* Cd1 Cs1 F6 Ni1 Rb1 [F4̄3m, #216]: HSE (remark: not the ground state) arithmetic mean of the Voigt and Reuss shear moduli 32.70 GPa, polycrystalline Young's modulus (Hill) 84.53 GPa, maximum site-projected spin moment 1.808 μB, Rb₂CdNiF₆–Cs₂CdNiF₆ mixing energy (Fm3̄m endmembers as reference) 2.542 meV per atom, polycrystalline Poisson's ratio ν (Hill average) 0.292, polycrystalline P-wave velocity 4.613 km/s